Simulation summary

r2SCAN run on Eu2PdH6 (space group I4/mmm) finished: magnetic moment per atom = 1.5 μ_B/atom
r2SCAN run on Nb5Co (space group Cmmm) finished: magnetic moment per atom = 0.1 μ_B/atom
r2SCAN run on Y4RuPd (space group C2/c) finished: magnetic moment per atom = 0.0 μ_B/atom
r²SCAN+rVV10 run on Tl2ReCl5F (space group I4mm) finished: magnetic moment per atom = 0.0 μ_B/atom
r2SCAN run on Rb3Pa2O5F2 (space group I4/mmm) finished: magnetic moment per atom = 0.1 μ_B/atom
r2SCAN run on HfTaMn4 (space group P-3m1) finished: magnetic moment per atom = 0.0 μ_B/atom
r2SCAN run on MgTaF6 (space group P-1) finished: magnetic moment per atom = 0.1 μ_B/atom
r2SCAN run on MnPt2Au6 (space group C2/m) finished: magnetic moment per atom = 0.0 μ_B/atom
r²SCAN+U+rVV10 run on RbFe2I8 (space group C2/m) finished: magnetic moment per atom = 0.0 μ_B/atom
r²SCAN+U run on NiIn2TiO6 (space group R3) finished: magnetic moment per atom = 0.0 μ_B/atom
r2SCAN run on Ca2Mg5P3N2 (space group I4/mmm) finished: magnetic moment per atom = 0.0 μ_B/atom
r2SCAN run on potassium octafluororhenate(VI) (space group Pnma) finished: magnetic moment per atom = 0.1 μ_B/atom
r²SCAN+rVV10 run on V2MoS6 (space group C2/m) finished: magnetic moment per atom = 0.0 μ_B/atom
r²SCAN+U run on Ba3Fe2PtO9 (space group P-3m1) finished: magnetic moment per atom = 0.0 μ_B/atom
r2SCAN run on CaMnAs2 (space group Fmm2) finished: magnetic moment per atom = 0.0 μ_B/atom
r2SCAN run on CuMnCrSe4 (space group Imma) finished: magnetic moment per atom = 0.9 μ_B/atom
r2SCAN run on Ti2FeGa (space group P4/mmm) finished: magnetic moment per atom = 0.0 μ_B/atom
r2SCAN run on Ti5Mn (space group P4/mmm) finished: magnetic moment per atom = 0.0 μ_B/atom
r²SCAN+U+rVV10 run on Na2Cr3Cl8 (space group C2/m) finished: magnetic moment per atom = 0.0 μ_B/atom
r²SCAN+rVV10 run on Cs2CeYSe4 (space group P-3m1) finished: magnetic moment per atom = 0.1 μ_B/atom
r2SCAN run on VCo2Cu (space group Fm-3m) finished: magnetic moment per atom = 0.0 μ_B/atom
r2SCAN run on La4RuSn8 (space group Pmm2) finished: magnetic moment per atom = 0.0 μ_B/atom
r2SCAN run on EuPtSi (space group P213) finished: magnetic moment per atom = 2.3 μ_B/atom
r²SCAN+U+rVV10 run on KFe2PdI8 (space group P-1) finished: magnetic moment per atom = 0.0 μ_B/atom